Crystal	Symmetry	Functional	Remark	Density of states within about 0.2 eV of the Fermi level [states/eV per atom]	Mean Fermi velocity [10⁵ m/s]	Spin polarisation near the Fermi level [%]	Largest spin moment on one atom [μB]
VFeRhPt	Pmmm, #47	OFR2	doubtful	0.501	3.856	-63.16	2.657